Calculated properties

MACE-MPA-0 (machine-learned potential) gives a 2D sheet of Al7GaTe2Se2S4 a formation energy of -0.69 eV per atom.